Calculated properties

Al₄CuMn₃ in No. 47, +2.4% isotropic strain within the (001) plane / MS-B86bl / total magnetic moment per atom: 0.93 μB per atom